Calculated properties

- methylated amorphous SiO2 with 2.8 Si-CH3/nm² and 1.4 OH/nm² (model of SiOCH), (dimethylamino)dimethyl(3,3,3-trifluoropropyl)silane adsorbed, surface cell area 1.45 nm²: r²SCAN+rVV10 (remark: one patch of a glass that a learned potential made; the slab may have a lower form) shortest distance from the molecule's N to the surface's H 1.65 Å, net Bader charge of the adsorbed molecule 0.07 e